Computed values

- clean 2×1-reconstructed Si(001) surface, band of the Ge-H stretch of GeH bonded to three Si (one mode per cell) at the reacting site after the step GeH4(g) → GeH3* + H* (at neighbouring atoms of two dimers in one row (bare Ge and bare Ge)), 2.4 nm² cell: DFT (PBEsol) (remark: not checked against measurements; the product may have lower forms; rough, from few k-points) infrared intensity (per cell, summed over both in-plane directions) 57 km/mol
- OH-terminated α-cristobalite SiO2(101) with 4.9 single Si-OH groups per nm², band of the antisymmetric deformation of CH3 bonded to N (4 modes per cell) at the reacting site after the step O-H* + SiMe2(NMe2)2 → O-SiMe2(NMe2)* + HNMe2, 1.6 nm² cell: rev-vdW-DF2 (remark: not checked against measurements; the product may have lower forms) infrared intensity (per cell, field normal to the surface) 9.1 km/mol